Simulation summary

formula & symmetry & functional & result \\
\hline
BaGeReO$_6$ & P312 & r2SCAN & distance to the convex hull 56 meV per atom; cohesive energy E$_c$ 5.55 eV atom⁻¹; theoretical density 6.26 g cm⁻³; SOC-corrected formation energy -2.154 eV atom⁻¹ \\
lanthanum gold gallium germanide La$_2$Au$_3$Ga$_4$Ge & P$\bar{4}$m2 & r2SCAN & theoretical density 9.75 g cm⁻³ \\